DFT results

formula  space group  system  method  result  experimental value
cubic FeLaO₃  -  -  revPBE  magnetization M 0.65 μB per atom  FeLaO3 (orthorhombic perovskite, Pnma): saturation moment per atom = 0.0088 μB (single crystal, in a saturating field, weak ferromagnetic moment of canted antiferromagnet)
CsLiWO4  F-43m  -  r²SCAN  Voigt–Reuss–Hill shear modulus 14.24 GPa; Hill Young's modulus EH 37.84 GPa; second-order elastic constant C11 47.95 GPa; second-order elastic constant C12 31.41 GPa; second-order elastic constant C44 20.48 GPa  -
Al₃GaAsSb₃  Cm  +2% biaxial strain in the (100) plane, other dimensions held  PET-OMAD-S (machine-learned potential)  ΔE vs. the undeformed cell 8.525 meV/atom; ⟨σ∥⟩ (tension positive) 2.393 GPa  -
RuIrSi₂  Pmn2₁  -  DFT-LDA  density of states within about 0.2 eV of the Fermi energy 0.336 states/eV per atom  -